With GGA-PBEsol, we obtain for Mg₁₄CuAl [P6̄m2] a mean density of states in a window of roughly ±0.4 eV centred on EF of 0.355 states/eV per atom. Calculations on a neutral Cu-on-Sc antisite in ScCu4Al [F-43m] (24-atom cell) with GGA-PBEsol yield a mean density of states in a window of roughly ±0.4 eV centred on EF of 0.382 states/eV per atom. With r²SCAN, we obtain for a neutral P vacancy in Sc2Rh5P2 [P4/mmm] (36-atom cell) a mean density of states in a window of roughly ±0.4 eV centred on EF of 0.559 states/eV per atom. With HSE, we obtain for a neutral cobalt vacancy in ZrCo₂Zn [P4/mmm] (32 atoms per supercell) a mean density of states in a window of roughly ±0.4 eV centred on EF of 0.289 states/eV per atom. With LDA, we obtain for CsCl-type RhIn a mean density of states in a window of roughly ±0.4 eV centred on EF of 0.496 states/eV per atom. Calculations on Nb₅GaSb₂ [C2/c] with GGA-PBEsol yield a mean density of states in a window of roughly ±0.4 eV centred on EF of 0.584 states/eV per atom. Calculations on a neutral lead antisite on the sodium site in NaIrPb₂O₆ [R3] (40 atoms per supercell) with r2SCAN+SOC yield a mean density of states in a window of roughly ±0.4 eV centred on EF of 0.334 states/eV per atom. With GGA-PBEsol, we obtain for a neutral gold vacancy in Fe₂Pd₅Au [Pbam] (32 atoms per supercell) a mean density of states in a window of roughly ±0.4 eV centred on EF of 1.008 states/eV per atom, an electron spin polarization in an energy window around EF of -60.80 %, a net spin magnetic moment per cell of 33.23 μB and a largest atomic spin magnetic moment of 3.352 μB. With optB88-vdW, we obtain for a calcium-on-palladium substitution in cubic PdSe₂ (1/16 substitution) a mean density of states in a window of roughly ±0.4 eV centred on EF of 0.582 states/eV per atom. Calculations on AlB2-type ScB₂ [P6/mmm] with LDA yield a mean density of states in a window of roughly ±0.4 eV centred on EF of 0.307 states/eV per atom. With OFR2, we obtain for a lithium-on-aluminum substitution in D0c Pt₃Al (1/8 substitution) (remark: doubtful: the cell's symmetry or starting geometry may have kept it from a lower structure) a mean density of states in a window of roughly ±0.4 eV centred on EF of 0.630 states/eV per atom. With GGA-PBEsol, we obtain for a chromium-on-manganese substitution in tetragonal spinel MnV₂O₄ [I4₁/amd] (1/4 substitution) (remark: not the ground state) a mean density of states in a window of roughly ±0.4 eV centred on EF of 0.679 states/eV per atom, an electron spin polarization in an energy window around EF of 63.16 %, a net spin magnetic moment per cell of 33.39 μB and a largest atomic spin magnetic moment of 3.962 μB. Calculations on a silicon-on-germanium substitution (site 1 of 3) in Y₂Ni₃TiGe₄ [C222] (1/12 substitution) with GGA-PBEsol yield a mean density of states in a window of roughly ±0.4 eV centred on EF of 0.498 states/eV per atom. With LDA, we obtain for a neutral aluminum vacancy (site 5 of 6) in NiAgCu₂Al₆ [Cm] (30 atoms per supercell) a mean density of states in a window of roughly ±0.4 eV centred on EF of 0.230 states/eV per atom. Calculations on IrAgCu6 [P4/mmm] with LDA yield a mean density of states in a window of roughly ±0.4 eV centred on EF of 0.595 states/eV per atom. With HSE, we obtain for a tantalum-on-scandium substitution (next to 3 Al, 4 Cu, 1 Ir and 6 Sc) in Sc₄IrCu₂Al [R3̄m] (1/16 substitution) a mean density of states in a window of roughly ±0.4 eV centred on EF of 0.476 states/eV per atom. With HSE03, we obtain for a gallium-on-zinc substitution in Sc₂RuZn₄ [P4/nmm] (1/16 substitution) a mean density of states in a window of roughly ±0.4 eV centred on EF of 0.242 states/eV per atom. With r²SCAN, we obtain for a niobium-on-titanium substitution in Heusler TiCo₂Al [Fm3̄m] (1/8 substitution) a mean density of states in a window of roughly ±0.4 eV centred on EF of 0.345 states/eV per atom, an electron spin polarization in an energy window around EF of 86.08 %, a net spin magnetic moment per cell of 9 μB and a largest atomic spin magnetic moment of 0.879 μB. With r2SCAN+D3(BJ)-ATM, we obtain for a neutral germanium antisite on the silver site (10-fold site) in Ag₅Ge₂O₆ [P3̄1m] (39 atoms per supercell) a mean density of states in a window of roughly ±0.4 eV centred on EF of 0.159 states/eV per atom. Calculations on a neutral silicon vacancy in BaCuSi [P4/nmm] (24 atoms per supercell) with GGA-PBEsol yield a mean density of states in a window of roughly ±0.4 eV centred on EF of 0.585 states/eV per atom. With BLYP, we obtain for a manganese-on-chromium substitution in Cr₂Rh [Fd3̄m] (1/16 substitution) a mean density of states in a window of roughly ±0.4 eV centred on EF of 0.927 states/eV per atom. Calculations on Ti3Ag4 [I4/mmm] with optB88-vdW yield a mean density of states in a window of roughly ±0.4 eV centred on EF of 0.698 states/eV per atom, an electron spin polarization in an energy window around EF of 8.23 % and a largest atomic spin magnetic moment of 0.652 μB. Calculations on a neutral gold vacancy (site 3 of 5) in Au₁₂Ag₃Ga [P4/mmm] (32 atoms per supercell) with r²SCAN yield a mean density of states in a window of roughly ±0.4 eV centred on EF of 0.304 states/eV per atom. With r2SCAN+SOC, we obtain for Pt₆AuSn [P4/mmm] a mean density of states in a window of roughly ±0.4 eV centred on EF of 0.817 states/eV per atom. With rev-vdW-DF2, we obtain for Ta substituting for Sr in SrHgPb [Cmc21] (1 in 8) a mean density of states in a window of roughly ±0.4 eV centred on EF of 0.442 states/eV per atom. With MS-B86bl, we obtain for a tin-on-aluminum substitution in Ti₂Fe₂RhPtAl₂ [P4̄m2] (1/8 substitution) a mean density of states in a window of roughly ±0.4 eV centred on EF of 0.354 states/eV per atom, an electron spin polarization in an energy window around EF of 82.68 %, a net spin magnetic moment per cell of 5 μB and a largest atomic spin magnetic moment of 1.274 μB. With GGA-PBEsol, we obtain for Nb2CSi [P63/mmc] a mean density of states in a window of roughly ±0.4 eV centred on EF of 0.382 states/eV per atom. With TM, we obtain for Ti₄RuNi₃Si₄ [Pm] a mean density of states in a window of roughly ±0.4 eV centred on EF of 0.684 states/eV per atom. With LDA, we obtain for Y₃N₂ [R3̄m] a mean density of states in a window of roughly ±0.4 eV centred on EF of 0.612 states/eV per atom. Calculations on a nitrogen-on-sulfur substitution (site 1 of 6) in TaMoS₃Te [Pm] (1/12 substitution) with r2SCAN+D3(BJ) yield a mean density of states in a window of roughly ±0.4 eV centred on EF of 0.381 states/eV per atom. Calculations on a gadolinium-on-lanthanum substitution in La₃Pt₂CuIn₃ [P31m] (1/9 substitution) with HISS yield a mean density of states in a window of roughly ±0.4 eV centred on EF of 0.408 states/eV per atom, an electron spin polarization in an energy window around EF of -1.13 %, a net spin magnetic moment per cell of 7.166 μB and a largest atomic spin magnetic moment of 7.126 μB. Calculations on a molybdenum-on-tantalum substitution (site 3 of 3) in Ta₃WO₆ [R3] (1/12 substitution) with r2SCAN+rVV10+SOC (remark: doubtful: the cells may differ in a second way, such as a distortion that only some of them made, so their differences needn't come from the stated change) yield a mean density of states in a window of roughly ±0.4 eV centred on EF of 0.293 states/eV per atom.